DFT results

* CaB2C2 in I4/mcm, temp. 300 K: DFT-r2SCAN median free path (heat carriers) 26 nm, median speed (heat carriers) 6.7 km/s, median lifetime (heat carriers) 5.9 ps